Calculated properties

Task: estimate the RPBE result for C diffusion along the Cu Σ5(001) twist GB (fcc) (remark: the same calculation in r2SCAN missed its lab check).
Answer: segregation energy from its most stable site in bulk Cu (negative if bound) -0.60 eV

Task: estimate the HSE06-D3(BJ)//r²SCAN+rVV10 result for the reaction Zr* + 4 F* + Htfac(g) → ZrF3(tfac)(g) + HF(g) (tfac = trifluoroacetylacetonate) at the added Zr atom (originally bonded to 6 F) on (100) surface of β-ZrF4 with one ZrF4 unit added (1.54 nm² supercell) (remark: r2SCAN+rVV10 missed its lab check on which materials etch).
Answer: overall reaction energy per atom removed 1.51 eV

Task: estimate the RPBE//rev-vdW-DF2 result for the dissociation of adsorbed Al(CH3CH(CH2)CH3)2I into adsorbed Al(CH3CH(CH2)CH3)2 and adsorbed I on Al/Cu-terminated η2-CuAl(001), indexed with b < c < a (remark: this method puts whole depositions too far uphill).
Answer: reaction energy (each species adsorbed separately) 0.00 eV

Q: What does PBEsol on HSE06 geometries give for Nb on Zr's site next to Y on Zr's site in monoclinic ZrO2 [P21/c] (charge -1, spin 1/2, about C1 symmetry, nucleus: Zr with 7 O at 2.05 to 2.28 Å, 3.42 Å from the atom with the most spin) (remark: hardly checked against measurements for such a metal; the isotropic part is numerically unsure by about 3 MHz; the isotropic part lacks core polarization)?
A: The isotropic ⁹¹Zr hyperfine coupling a is -12.6 MHz.

Q: What does r²SCAN give for a Zn atom (bonded to 5 O; 2.67 Å from the defect) at an O vacancy holding one H (charge -1; as H on metal; the missing O was bonded to 2 In and 1 Ga; nearest metals In at 2.0 Å, In at 2.1 Å, Ga at 2.1 Å, Zn at 2.7 Å and Zn at 3.2 Å) in a-In–Ga–Zn–O with cation ratio In:Ga:Zn = 2:1:1 (remark: not checked against measurements; a learned potential made the glass; it may ionize in a larger cell; metals trap two of the electrons, and in HSE06 such forms are almost never as stable as charge +1; without the cell's charged background, about 0.2 eV higher per unit of positive charge; with the core hole its sign may differ)?
A: The initial-state Zn 1s binding-energy shift (relative to its element's mean in the defect-free film) is 0.16 eV and the initial-state Zn 1s binding-energy shift (relative to the same atom without the defect) is -0.01 eV.

Task: estimate the rev-vdW-DF2//r²SCAN+rVV10 result for the etch step (*Si)2(*SiH)SiH + F2(g) → (*Si)(*SiH)SiHF + *SiF (F2 breaking the Si-Si back bond; doped with P; P in place of a subsurface Si, two bonds from the site) on (2×1)-reconstructed Si(100) surface with each dimer atom capped by a single H (cell area 1.18 nm²) (remark: not checked against measurements; a state is metallic, and so sensitive to the k-mesh; for very heavy doping, and the dopant's effect is uncertain by about 0.1 eV).
Answer: reaction energy (from the separated reactants to the product) -6.49 eV

Task: estimate the G0W0@ωB97X-D3(BJ)//ωB97X-D3(BJ) result for gaseous B(CF3) (name: (trifluoromethyl)boron) (remark: not checked against measurements).
Answer: binding energy of occupied level 6 (counted from the highest, with levels of like energy grouped) 20.8 eV, binding energy of occupied level 7 (counted from the highest, with levels of like energy grouped) 21.1 eV, binding energy of occupied level 8 (counted from the highest, with levels of like energy grouped) 24.4 eV, binding energy of occupied level 9 (counted from the highest, with levels of like energy grouped) 38.8 eV and binding energy of occupied level 10 (counted from the highest, with levels of like energy grouped) 41.0 eV

Q: What does LAK on r²SCAN+rVV10 geometries give for 2H-MoS2 (P63/mmc) with Se on 6.25% of the S sites (2.3×10²¹ cm⁻³) (bulk layered crystal, periodic array of neutral dopants, at the undoped r2SCAN+rVV10 lattice, no spin-orbit coupling) (remark: not checked against measurements)?
A: The shift of the valence band edge on doping (aligned at the host's cores) is 0.005 eV, the spectral weight kept by the valence band edge is 100 %, the share of the valence band edge on Se is 1.4 %, the shift of the conduction band edge on doping (aligned at the host's cores) is -0.017 eV, the spectral weight kept by the conduction band edge is 99 % and the share of the conduction band edge on Se is 3.1 %.